Calculations on LaIr4Ge6 [I-42m] with r2SCAN yield a Fermi-level DOS projected onto La 5d orbitals (per eV per La atom) of 0.22, a Fermi-level DOS projected onto La 4f orbitals (per eV per La atom) of 0.056, a Fermi-level DOS projected onto Ir 5d orbitals (per eV per Ir atom) of 0.17, a Fermi-level DOS projected onto Ge 4s orbitals (per eV per Ge atom) of 0.023 and a Fermi-level DOS projected onto Ge 4p orbitals (per eV per Ge atom) of 0.17.

With r2SCAN, we obtain for TiRh3Ga2 [Cmmm] an average QTAIM charge of Ti of 1.54 e, an average QTAIM charge of Rh of -0.86 e and an average QTAIM charge of Ga of 0.53 e.

Calculations on tetragonal Tl2InGaSe4 (thallium indium gallium selenide) [I-4] with r2SCAN+rVV10 yield a DOS effective mass md* of the conduction band of 2.2 m_0, a conduction-band effective DOS at room temperature of 8.2e+19 cm^-3, a CB1–CB2 separation of 0.37 eV, an effective mass (holes) of 0.77 m_0, a hole DOS mass mdh of 1.2 m_0 and a valence band effective density of states Nv at room temperature of 3.5e+19 cm^-3.

With r2SCAN, we obtain for tetragonal Gd-Cu-Al compound GdCuAl3 [I4mm] a G-modulus of 55.1 GPa, a modulus of elasticity in tension of 138 GPa, a Poisson coefficient of 0.25, a theoretical density of 5.49 g/cm³, a K of 92.4 GPa and a universal anisotropy index A^U of 0.45.

Calculations on cubic Ba-Rh compound BaRh2 [Fd-3m] with r2SCAN yield a mean Bader basin volume V_Bader of Ba of 21.5 Å³ and a mean Bader basin volume V_Bader of Rh of 19.6 Å³.

With r2SCAN, we obtain for Y2CdGe2 [P4/mbm] an interband contribution to ε2 at 0.5 eV of 23, an interband contribution to ε2 at 0.75 eV of 20, an interband contribution to ε2 at 1 eV of 19, an interband contribution to ε2 at 1.25 eV of 20, an interband contribution to ε2 at 1.5 eV of 19 and an interband contribution to ε2 at 2 eV of 20.

With r2SCAN, we obtain for monoclinic CaEu2Al2Ge4 (calcium europium aluminum germanide) [C2/m] an ωp of 0.94 eV, a root mean square (RMS) electron velocity on the Fermi surface of 2.40 ×10⁵ m/s, a ρ0 × λ of 155 ×10⁻¹⁶ Ω m², a lowest plasma frequency ωp of 0.68 eV, a highest plasma frequency ωp in any direction of 1.23 eV and a ρλ product along the best axis of 100 ×10⁻¹⁶ Ω m².

With r2SCAN, we obtain for Ba3RhZn3 [C2/m] a zz component of the Rh electric-field-gradient tensor in its principal axis system of -4.51 ×10²¹ V/m² and an asymmetry parameter η of the Rh EFG tensor of 0.72.

Calculations on tetragonal Sr3Cu2O4F2 [I4/mmm] with r2SCAN yield a 11 component of the elastic stiffness tensor in Voigt notation of 220 GPa, a 12 component of the elastic stiffness tensor in Voigt notation of 82.9 GPa, a 13 component of the elastic stiffness tensor in Voigt notation of 49.4 GPa, a 33 component of the elastic stiffness tensor in Voigt notation of 171 GPa, a 44 component of the elastic stiffness tensor in Voigt notation of 24.9 GPa and a 66 component of the elastic stiffness tensor in Voigt notation of 77.7 GPa.

Calculations on monoclinic La-Ag-Al compound La4AgAl [P21/m] with r2SCAN yield a Fermi-level DOS projected onto La 5d orbitals (per eV per La atom) of 1.19, a Fermi-level DOS projected onto La 4f orbitals (per eV per La atom) of 0.12, a Fermi-level DOS projected onto Ag 4d orbitals (per eV per Ag atom) of 0.060 and a Fermi-level DOS projected onto Al 3p orbitals (per eV per Al atom) of 0.49.

With r2SCAN+rVV10, we obtain for monoclinic HgTaI6 (mercury tantalum iodide) [C2/m] a [101]-direction electron mass of 0.12 m_0, an effective electron mass in the b direction of 8.3 m_0 and a [10−1]-direction electron mass of 16 m_0.

Calculations on rhombohedral Ti-W compound Ti2W5 [R-3m] with r2SCAN yield a bare intraband plasma frequency ħω_p of 5.55 eV, a minimum unscreened ħω_p over polarizations of 5.31 eV, a lowest plasmon frequency of 15.63 eV, a negative of the ratio of the real to the imaginary part of the permittivity at 633 nm of 0.05, a solar absorptance αs (opaque) of 37 % and a visible light transmittance of a 10 nm film of 19 %.

With r2SCAN, we obtain for hexagonal Ti-Au-Zn compound TiAuZn4 [P6/mmm] a bulk resistivity times mean free path along the axis where the product is largest of 20.2 ×10⁻¹⁶ Ω m².

Calculations on trigonal Tl3Mg2SnF9 (thallium magnesium tin fluoride) [P-3m1] with r2SCAN yield a heat of formation of -2.74 eV per atom.

With r2SCAN+rVV10, we obtain for Tl3AsSe4 [Pnma] an electron effective mass me* along the c direction of 0.83 m_0, an effective electron mass in the b direction of 1.0 m_0 and an electron effective mass along [100] of 1.3 m_0.

Calculations on rhombohedral CaAcBiTe (calcium actinium bismuth telluride) [R3m] with r2SCAN+rVV10 yield a DOS effective mass md* of the conduction band of 0.81 m_0, a conduction-band effective DOS at room temperature of 1.8e+19 cm^-3, a CB1–CB2 separation of 2.26 eV, an effective mass (holes) of 0.55 m_0, a hole DOS mass mdh of 0.81 m_0 and a valence band effective density of states Nv at room temperature of 1.8e+19 cm^-3.

Calculations on the 151Eu Mössbauer effect in tetragonal Eu-Zn-Sn compound EuZn2Sn2 [P4/nmm] with r2SCAN yield a δ(Eu) relative to EuF3 of -12.5 mm/s, a europium nuclear quadrupole coupling e²Qq of 4.66 mm/s, a zz component of the Eu electric-field-gradient tensor in its principal axis system of 3.71 ×10²¹ V/m² and an asymmetry parameter η of the Eu EFG tensor of 0.00.

Calculations on orthorhombic Ca11InP9 (calcium indium phosphide) [Iba2] with r2SCAN yield an In 5s orbital occupancy per atom of 1.1, a VBM-referenced center of mass of the occupied In 5s partial DOS of -6.58 eV, an In 5p orbital occupancy per atom of 2.1, a P 3p orbital occupancy per atom of 4.7 and a VBM-referenced center of mass of the occupied P 3p partial DOS of -1.72 eV.

With r2SCAN, we obtain for tetragonal Pd-In-Ga compound Pd7InGa2 [I4/mmm] a volume per atom of 16.2 Å^3/atom.

With r2SCAN, we obtain for rhombohedral Ti-Co-Al compound Ti13Co8Al9 [R3m] a volume per atom of 14.1 Å^3/atom.

Calculations on cubic Li4RhF7 (lithium rhodium fluoride) [F-43m] with r2SCAN yield an average QTAIM charge of Li of 0.91 e, an average QTAIM charge of Rh of 1.71 e and an average QTAIM charge of F of -0.76 e.

With r2SCAN, we obtain for tetragonal Ca4AsPO [I4mm] an effective mass of conduction electrons within the a–b plane of 0.25 m_0 and an electron effective mass me* along the c direction of 1.1 m_0.

Calculations on orthorhombic Sc3VC3 (scandium vanadium carbide) [Cmcm] with r2SCAN yield a Fermi-level DOS projected onto Sc 3d orbitals (per eV per Sc atom) of 0.10, a Fermi-level DOS projected onto V 3d orbitals (per eV per V atom) of 0.082 and a Fermi-level DOS projected onto C 2p orbitals (per eV per C atom) of 0.056.

With r2SCAN, we obtain for TiZn2 [Fd-3m] a zz component of the Ti electric-field-gradient tensor in its principal axis system of 0.00 ×10²¹ V/m², a zz component of the Zn electric-field-gradient tensor in its principal axis system of 1.87 ×10²¹ V/m², an asymmetry parameter η of the Zn EFG tensor of 0.00, a Zn NQCC (absolute value) of 5.53 MHz and a highest-frequency Zn NQR line of 1.66 MHz.

Calculations on MnTiS4 [P2/m] with r2SCAN+rVV10 yield a mh* along a of 0.19 m_0, a mh* (∥ b) of 0.31 m_0 and an out-of-plane hole effective mass (⊥ ab) of 5.8 m_0.

With r2SCAN+rVV10, we obtain for monoclinic RbCuICl6 [C2] a distance between the nearest copper and chlorine atoms of 2.21 Å, a distance between the nearest iodine and chlorine atoms of 2.42 Å and a distance between the nearest rubidium and chlorine atoms of 3.23 Å.

Calculations on orthorhombic AgGa4Te7 (silver gallium telluride) [Pmn21] with r2SCAN+rVV10 yield a volume per atom of 34.4 Å^3/atom.

With r2SCAN+rVV10 shifted to the HSE06 gap, we obtain for Rb3NaCe3Se8 [R-3m] a refractive index perpendicular to the c axis at 589 nm of 3.27 and a c-axis refractive index at 589 nm of 2.62.

Calculations on orthorhombic Zr6CI14 [Cmce] with r2SCAN+rVV10 yield an electron effective mass along [100] of 0.74 m_0, an effective electron mass in the b direction of 0.92 m_0 and an electron effective mass me* along the c direction of 1.8 m_0.

Calculations on cubic Zr-Ni-Au compound ZrNi4Au [F-43m] with r2SCAN yield an interband contribution to ε2 at 3 eV of 15 and an interband contribution to ε2 at 5 eV of 8.8.

Calculations on monoclinic ZnP2S6 [C2/c] with r2SCAN yield a mean Bader basin volume V_Bader of Zn of 13.3 Å³, a mean Bader basin volume V_Bader of P of 10.5 Å³ and a mean Bader basin volume V_Bader of S of 27.4 Å³.

Calculations on orthorhombic Ho3FeB7 (holmium iron boride) [Cmcm] with r2SCAN yield a mean Bader basin volume V_Bader of Ho of 14.2 Å³, a mean Bader basin volume V_Bader of Fe of 10.1 Å³ and a mean Bader basin volume V_Bader of B of 10.0 Å³.